Computed values

Calculations on an O atom (bonded to 2 Ga and 2 Zn; to 2 Ga and 1 Zn without the defect; 2.67 Å from the defect) at interstitial H (charge -1; as a hydroxyl; nearest metals Ga at 2.3 Å, Ga at 2.6 Å, Ga at 2.7 Å, Zn at 3.0 Å and Ga at 3.2 Å) in a-GaZnO (Ga:Zn = 5:1) with r2SCAN (remark: such values missed their lab check; a learned potential made the glass; metals trap two of the electrons; includes a lasting rearrangement of the glass) yield a NQCC C_Q for ¹⁷O of -3.20 MHz and an asymmetry ηQ of the quadrupole coupling tensor of 0.71.
With r2SCAN with semicore states, we obtain for a Zn atom (bonded to 4 O at 1.96 to 2.06 Å) in amorphous In-Ga-Zn oxide (In:Ga:Zn = 2:1:3) (defect-free, quenched sample 3) (remark: such values missed their lab check; a learned potential made the glass) a zinc-67 quadrupolar coupling C_Q of -16.8 MHz.
With PBEsol on r2SCAN geometries, we obtain for vacancy-assisted Sb migration in tetragonal MoSi₂ (I4/mmm) (substitutional on the Si site, paired with a Si vacancy, chemical potentials limited by the elemental phases or spontaneous vacancy formation, competing compounds neglected) (remark: the same calculation in r2SCAN missed its lab check; may not be converged with the cell's size; diffusion in real samples may be far faster) an Ea for diffusion, equilibrium cv, Mo-rich of 1.77 eV and an Ea for diffusion, equilibrium cv, Si-rich of 2.67 eV.
With r2SCAN ΔSCF on r2SCAN+rVV10 geometries, we obtain for an F atom (in C5H2F6O2; bonded to C; F-C 1.33 Å; one of 3 alike) of reacted hexafluoroacetylacetone (enol) (inserted into a surface Si-Si bond) on fluorine-passivated Si(100)-2×1 surface with a single F on every dimer atom (at a coverage of 0.85/nm²) (remark: not checked against measurements; other products may be lower) a core-level F 1s binding-energy shift relative to F bonded to C in gaseous Hhfac, a mean over 3 such atoms of -0.81 eV, an initial-state part of the F 1s shift (relative to F bonded to C in gaseous Hhfac, a mean over 3 such atoms) of 0.60 eV and a final-state (screening) part of the F 1s shift (relative to F bonded to C in gaseous Hhfac, a mean over 3 such atoms) of -1.41 eV.
Calculations on an In atom (bonded to 6 O; 3.89 Å from the defect) at an O vacancy holding one H (charge -1; as H on metal; the missing O was bonded to 4 In; nearest metals In at 1.6 Å, In at 2.0 Å, In at 2.3 Å, In at 2.7 Å and In at 3.8 Å) in In-Ga-Zn oxide (amorphous, 4:1:1 metal atomic ratio) with r2SCAN (remark: not checked against measurements; a learned potential made the glass; it may ionize in a larger cell; metals trap two of the electrons, and in HSE06 such forms are almost never as stable as charge +1; without the cell's charged background, about 0.2 eV higher per unit of positive charge; with the core hole its sign may differ) yield an initial-state In 1s core-level shift (CLS) from the mean In binding energy in the defect-free film of 0.51 eV and a change in the atom's initial-state In 1s binding energy on introducing the defect of -0.05 eV.
Calculations on hafnium-doped InAs (F-43m) with a dopant concentration of 5.6×10²⁰ atoms/cm³ (3.12% of the indium replaced) (periodic impurity array (q = 0), undoped r2SCAN+rVV10 latt. params., w/o SOC) with LAK on r2SCAN geometries (remark: the same calculation in HSE06 missed its lab check; dopant states pin the Fermi level, so the carrier count is an estimate) yield a BM shift (undoped host, RBA, same electron density n) of 0.964 eV, an optical effective mass for the same electron doping modeled by a rigid Fermi-level shift in the undoped host of 0.206 m0 and a bare plasma frequency ωp of the pristine host under rigid-band n-type doping to the same carrier density of 1.00 eV.
With HSE06, we obtain for the Te_O defect in monoclinic ZrO₂ (P2₁/c) (charge +1, spin 1/2, on the O site with 3 Zr at a mean 2.09 Å, about C1 symmetry, nucleus: Te with 2 O at 2.40 to 2.64 Å and 4 Zr at 2.60 to 2.96 Å, part of the defect and with the most spin) (remark: this charge is never the stable one; the isotropic part lacks core polarization; in a test radical the isotropic part was over 25% off the all-electron value) a Fermi contact hyperfine coupling of ¹²⁵Te of -184 MHz and an anisotropic ¹²⁵Te hyperfine constant b (A∥ = a + 2b) of -700 MHz.
With B3LYP-D4/C-PCM, we obtain for the second transition state in the aqueous cleavage of the Ge-O bond of GeF3-OSiH3 (a cluster model of SiGe's oxide) by HF (3 further explicit waters, etchant at 1 mol/L, associative path; at this point: Ge-O forms and H transfer) a r(Ge–O_leaving) of 1.796 angstrom, a magnitude of the imaginary vibrational frequency of 57 1/cm, an incipient Ge–O bond length of 3.214 angstrom and an angle between the forming bond and the leaving-group bond of 71 deg.
With PBEsol ΔSCF on r2SCAN+rVV10 geometries, we obtain for a surface Al atom (bonded to 3 N; 2.1 Å below the adsorbate-free surface's top heavy atom) beside intact adsorbed AlMe3 on AlN(0001), with three F for every four top Al atoms (coverage 1.00 per nm²) (remark: its lab check passed, but had no case like this; the slab has an unscreened polarization field; the slab's own field lowers the top's lines by roughly 0.55 eV against the substrate's; a bond of the surface opens) a ΔBE(Al 2p3/2) vs. the substrate peak of 0.74 eV.
With ωB97X-D3(BJ), we obtain for the transition state of the gas-phase protolysis SiHCl2OCH3 + CH3OH → SiCl2(OCH3)2 + H2 (singlet path) a H–H distance of the bond being formed of 1.11 angstrom and a Mayer bond order for the newly forming hydrogen–hydrogen bond of 0.37.
With TASK, we obtain for a •N≡Ga3 dangling bond with an added F, near the interface of SiO₂ on polar-face GaN (d = 1.0 Å into GaN, interface 2: N-polar GaN(0001̄)/SiO₂) (remark: one site in one model; shallow levels aren't counted; a lower structure may be missing; the passivant doesn't stay bonded at the defect; the defect moves or rebonds away from this site) an equilibrium trap charge state with the Fermi level at Ev of GaN of 0.00 e and a favored charge state under n-type-limit conditions, EF = EC of GaN of -2 e.
With r2SCAN with semicore states, we obtain for an O atom (bonded to 3 In at 2.05 to 2.11 Å) in In-Ga-Zn oxide (amorphous, 2:3:1 metal atomic ratio) (sample 7, generated by quenching, no defect introduced) (remark: such values missed their lab check; a learned potential made the glass) a NQCC C_Q for ¹⁷O of 4.17 MHz.
Calculations on an ordered monolayer of the alcohol C12H26O (R-OH → RO* + ½ H2, R = dodecyl) on bare Co(0001) substrate (packing density 5.44 molecules/nm², 2 per supercell) with optB88-vdW on rev-vdW-DF2 geometries (remark: not checked against measurements; noisy by about 0.05 eV) yield a Φ_bare of 5.24 eV.
Calculations on a surface Hf atom (bonded to 3 O and 4 F, and to F of the adsorbate; 2.2 Å below the adsorbate-free surface's top heavy atom) beside intact adsorbed WF6 on F-terminated m-HfO₂(1̄11) (18.3 F nm⁻²) (at a coverage of 0.76/nm²) with r2SCAN ΔSCF on r2SCAN+rVV10 geometries (remark: its lab check passed, but had no case like this; the surface is metastable, as it has a lower form; its calibration, in a metal, may not carry over; a bond of the surface opens; less sure for a transition metal in a compound) yield a binding energy Eb of the hafnium 4f7/2 level with respect to the vacuum level of the surface without adsorbates (calibrated to one measured line) of 24.90 eV.
Calculations on aqueous Si-Si hydrolysis in SiGe modeled as the Si(OH)₃-Si(SiH₃)(GeH₃)₂ cluster (associative route in pure H₂O, 3 explicit waters in addition to the reactants) with LC-ωPBE-D3(BJ)/SMD//B3LYP-D4 (remark: this method missed its lab check; the change with temperature is unreliable) yield a log10 k (Eyring, per bond, k in s⁻¹, 80 °C, pure water) of -2.8 and a log10 k (Eyring, per bond, k in s⁻¹, 160 °C, pure water) of -1.7.
With G0W0 from r2SCAN + r2SCAN+rVV10 relaxation energies, we obtain for the Siᵢ defect in rhombohedral Bi₂Te₃ (remark: a lower state may be missing; spin-orbit coupling matters here, and is left out; not converged with the cell's size; not checked against measurements) an E(4+/2+) - E_VBM of 0.26 eV.
With HISS, we obtain for the S_C defect in diamond (C) (overall spin moment 0 μB when the defect charge is +2, 1 μB when it is +1) (remark: this method missed its lab check) an E(2+/+) - E_VBM of 2.88 eV and an E_CBM - E(2+/+) of 3.14 eV.
Calculations on an O atom (neighbours In at 2.06 Å (which has 5 O), In at 2.11 Å (5 O), In at 2.15 Å (5 O)) in In-Ga-Zn oxide (amorphous, 10:1:1 metal atomic ratio) (quenched structure 5, no defects, broadening of 1 eV, energy axis shifted so the ZnO peak matches experiment) with r2SCAN with a full core hole (remark: such values missed their lab check; a learned potential made the glass) yield an O K-edge XANES onset energy at σ = 0.25 Mb of 530.98 eV, a normalized first moment of the O K-edge XAS spectrum over 528–548 eV of 538.38 eV, an energy position of peak 1 of 3 in the O K-edge X-ray absorption near-edge structure of 533.5 eV, an O K-edge absorption peak energy (2nd of 3 peaks) of 538.3 eV and an energy of the 3rd of 3 absorption maxima at the oxygen K edge of 542.4 eV.
Calculations on TS3 (Zr(OH)₃-OZr(OH)₃ + H₃PO₄, Zr–O cleavage path, ZrO₂ cluster model, aq.) (no further explicit waters, etchant at 1 mol/L, a path on which the metal first binds the new group; at this point: H transfer) with ωB97M-V/SMD//B3LYP-D4 yield a Wiberg bond order between the central Zr and the leaving O of 0.54, an IAO partial charge of the central Zr of 1.83 e and an IAO charge on the leaving O of -0.82 e.
With RPBE//rev-vdW-DF2, we obtain for the Langmuir–Hinshelwood step SiH₄* + I* → SiH₃* + HI* on I-precovered (5.2 I per nm²), Si-terminated NbSi₂(101̄2) (slab cell with a surface area of 1.53 nm²) (remark: the layer rearranges into a higher form than its reference, and a lower one may exist; an adsorbed state may be short-lived; the barrier may be too high, as the path starts above the reactants' lowest state) an ETS − E(separately adsorbed products) of 1.90 eV.
With r2SCAN+rVV10, we obtain for acetic acid adsorbed on bare Ge(111), with adatoms and rest atoms (2×2) (coverage 0.60 per nm², intact) (remark: at best metastable, as a reacted form is lower in r2SCAN+rVV10) a slab deformation energy of 0.01 eV, a molecular deformation energy on adsorption of 0.02 eV, an interaction energy of adsorbate and substrate frozen in their adsorbed geometries of -0.51 eV and a nonlocal dispersion component of E_ads of -0.22 eV.
With RPBE on r2SCAN geometries, we obtain for the recoil ejection of Ru from the surface of Ru(0001), with a full layer of H in fcc hollows (kick along the outward normal to the Ru atom, which has 9 Ru-Ru and 3 Ru-H bonds to the surface and lies 1.04 Å below the highest atom, 1.01 nm² cell at 0 K) (remark: the same calculation in r2SCAN missed its lab check on differences between elements' cohesive energies) a ΔE for removal of neutral Ru to infinity (all atoms frozen) of 7.61 eV.
With HSE06, we obtain for Zn on Ga's site next to a vacancy of N in wurtzite GaN (P63mc) (charge +1, spin 1/2, about Cs symmetry, nucleus: Ga with 4 N at 1.93 to 1.99 Å, 6.24 Å from the atom with the most spin) (remark: this charge is never the stable one; rough, as it's sensitive to the k-mesh; the isotropic part lacks core polarization) an isotropic hyperfine parameter a(⁶⁹Ga) of 23.2 MHz and a ⁶⁹Ga anisotropic hyperfine parameter b (A∥ = a + 2b) of 1.15 MHz.
With r2SCAN ΔSCF on HSE06 geometries, we obtain for an added Sb atom (bonded to 1 O at 2.02 Å and 2 Si at 2.61 to 2.62 Å; 0.1 Å into the Si from the interface) at a Si dangling bond (backed by two Si and one O) with Sb in place of the Si (charge 0; 0.1 Å into the Si from the interface) in a stack of HfO₂-covered Si(001) (remark: atoms' shifts narrowly missed their lab check; one small model of the interface) a difference of the Sb 3d binding energy from that of gaseous SbH3 (the solid's counted from the valence band maximum of Si, and the gas's from the vacuum level) of -6.95 eV.
Calculations on Os on Ti's site in TiSi2 (Fddd) with r2SCAN yield a Bader charge on Os of -1.11 e, a local magnetic moment on Os of 0 μ_B, an Ω_rel of -6.3 Å3, a nearest Os–Si separation of 2.54 angstrom and a nearest Os–Ti separation of 3.20 angstrom.
Calculations on Mn at the coincidence interface of Cu(111) with Mo(110) (one solute atom per 1.11 nm², matched at 10:8 surface cells, rotated by 5.3°, Mo strained by 0.3% and -1.7%) with r2SCAN (remark: not checked against measurements; an idealized interface, with no sites tried inside the Mo; the conductor would break within itself first) yield an energy of segregation to the free molybdenum fracture surface from substitutional solution in bulk copper (negative when exothermic) of 0.14 eV.
Calculations on RhF₆ on CO-precovered Rh(111) (7.9 CO/nm²) (slab cell with a surface area of 1.01 nm²) with RPBE//rev-vdW-DF2 (remark: the same calculation in rev-vdW-DF2 missed its lab check on clean surfaces) yield a binding energy to the surface (negative if bound) of -1.48 eV and a ΔΔE_ads vs. clean surface (positive = weaker binding) of 1.58 eV.
With r2SCAN-D4/SMD//B3LYP-D4, we obtain for the aqueous cleavage of the Ge-O bond of GeH2(GeH3)-OH (a cluster model of germanium) by F⁻ (3 further explicit waters, etchant at 1 mol/L, associative path) (remark: this method missed its lab check; the change with temperature is unreliable; rough, as its top isn't a saddle) a log10 of the reaction rate per bond in 1/s from the Eyring equation at 80 °C with 1 M etchant of -0.2.
With optB88-vdW//rev-vdW-DF2, we obtain for HCOOH* → CHOH* + O* on acac-precovered Ir(111) (3.1 acac/nm²) (1.61 nm² cell, acac: acetylacetonate) (remark: the same calculation in rev-vdW-DF2 missed its lab check on clean surfaces' barriers; the layer rearranges into a lower form than its reference; the layer has a lower arrangement that the search missed; counts from the reactant's rearranged layer; the top may be too high, as its layer is in a higher form than the reactant's; the search may have missed a lower arrangement of the layer) an activation energy (Ea) relative to the adsorbed reactant state of 1.85 eV and an ETS − E(separately adsorbed products) of 0.67 eV.
With r2SCAN, we obtain for a nearest-neighbor Hᵢ–V_Zr pair in tetragonal ZrSiO₄ (I4₁/amd) (charge -1, C1 symmetry, atom: the defect's O, with 1 O, 1 Si and 1 Zr as neighbours) an on-site force constant along the stiffest axis (all other atoms fixed) of 28.1 eV/Å², an on-site IFC (intermediate axis, other atoms fixed) of 21.8 eV/Å² and a minimum principal value of the onsite force-constant tensor Φii (all other atoms clamped) of 5.99 eV/Å².
Calculations on vacancy-assisted In migration in orthorhombic Ni₂Si (Pnma) (at a Ni lattice site with a paired Ni vacancy, cell axes ordered b < a < c, rich limits bounded by the pure elements or by spontaneously forming vacancies, no competing compounds included) with r2SCAN (remark: this method missed its lab check; diffusion in real samples may be far faster) yield an Ea for diffusion, equilibrium cv, Ni-rich of 2.19 eV and an Ea for diffusion, equilibrium cv, Si-rich of 1.40 eV.
With PBEsol, we obtain for CoSi in the amorphous state (liquid-quenched, initial magnetic moments all aligned) (remark: a learned potential made the glass) an average absolute atomic magnetic moment of 0.01 μ_B and a maximum atomic magnetic moment magnitude of 0.15 μ_B.